{"compound": "Ti2HfBa3O9", "space_group": "P-3m1, trigonal", "method": "r2SCAN meta-GGA", "volume [Å³/atom]": 13.3}